Be2Ge2PBi2As (P1, triclinic) by r2SCAN meta-GGA -> formation energy 0.00 eV per atom